Q: What does MACE-MPA-0 (machine-learned potential) give for a (010)-oriented MnVB2 surface (space group No. 38) (4.5 Å film)?
A: The surface formation energy is 3.24 J m⁻².